DFT results

formula, system, method, remark, binding energy (positive if bound) relative to 2 separate atoms of interstitial F 4.5 Å into the β-Ga2O3 (Fermi level at the VBM of β-Ga2O3) [eV]
an O vacancy with added 2 F near the interface of amorphous Al2O3 on β-Ga2O3(-201), 1.1 Å into the β-Ga2O3 from interface 1, r²SCAN, one site in one model; includes a wider rearrangement of the stack; not checked against measurements, 8.06